Calculated properties

Compound	Space group	Method	Volume [Å³/atom]
rhombohedral AuBaCuZn	R3m, no. 160	r2SCAN+SOC	24.0